Calculated properties

Task: estimate the WC result for orthorhombic Fe2 Ni3 Pt3 in Pmmm, No. 47.
Answer: net spin moment 1.19 μB/atom